DFT results

Task: estimate the DFT-r2SCAN result for Sc at the Σ11 (113)[1-10] symmetric tilt grain boundary in fcc Cu (substituting for Cu, 3.14 solute atoms per nm²).
Answer: minimum Sc-Cu distance 2.59 Å, Bader charge of the Sc solute 1.55 e and GB expansion along the plane normal, referenced to the clean GB 0.20 Å